First-principles data

PBEsol ΔSCF on r²SCAN+rVV10 geometries gives a surface Al atom (bonded to 6 O; 1.3 Å below the surface's top heavy atom; one of 7 alike) of clean α-Al$_2$O$_3$(0001) (remark: its calibration, in a metal, may not carry over) a core-level Al 2p3/2 binding energy (from the vacuum level, calibrated to one measured line) of 78.45 eV.